compound & space group & method & result \\
\hline
tetragonal rubidium gallium oxide (RbGaO$_2$) & I-42d, no. 122 & r2SCAN & NN Ga–O separation 1.85 Å; NN Rb–O separation 2.86 Å \\
orthorhombic cerium scandium sulfide (CeScS$_3$) & Cmcm, no. 63 & r2SCAN & NN Sc–S separation 2.51 Å; NN Ce–S separation 2.81 Å \\
Ca2Ga2O2Se3 & P-3m1 & r2SCAN+rVV10 & NN Ga–O separation 1.77 Å; NN Ca–O separation 2.44 Å; NN Ga–Se separation 2.46 Å; NN Ca–Se separation 2.86 Å \\
tetragonal rubidium magnesium tin telluride (Rb$_2$MgSnTe$_4$) & I-42m, no. 121 & r2SCAN+rVV10 & NN Sn–Te separation 2.77 Å; NN Mg–Te separation 2.84 Å; shortest Rb–Rb distance 3.66 Å \\
orthorhombic rhodium tin silicide (Rh$_2$SnSi) & Pmmn, no. 59 & r2SCAN & NN Rh–Si separation 2.37 Å; NN Rh–Sn separation 2.76 Å \\
Cs3NaHg2Cl8 & P-3m1 & r2SCAN+rVV10 & NN Hg–Cl separation 2.39 Å; NN Na–Cl separation 2.71 Å; NN Cs–Cl separation 3.28 Å \\
CuZn2MnSe4 & I-42m & r2SCAN & NN Cu–Se separation 2.40 Å; NN Zn–Se separation 2.45 Å; NN Mn–Se separation 2.48 Å \\
ZrAuAl2 & P4/mmm & r2SCAN & NN Au–Al separation 2.89 Å; NN Zr–Al separation 2.89 Å \\
Ba2AuGeSi2 & Fmmm & r2SCAN & shortest Si–Si distance 2.38 Å; NN Ge–Si separation 2.46 Å; NN Au–Si separation 2.47 Å; NN Ba–Ge separation 3.45 Å \\
tetragonal Cr-Be compound CrBe$_{12}$ & I4/mmm, no. 139 & r2SCAN & shortest Be–Be distance 2.06 Å; NN Cr–Be separation 2.52 Å \\
monoclinic rubidium iron plutonium sulfide (RbFePuS$_3$) & P2$_1$/m, no. 11 & r2SCAN+rVV10 & NN Fe–S separation 2.28 Å; NN Pu–S separation 2.75 Å; NN Rb–S separation 3.32 Å \\
hexagonal chromium palladium arsenide (CrPdAs) & P-62m, no. 189 & r2SCAN & NN Cr–As separation 2.44 Å; NN Pd–As separation 2.55 Å \\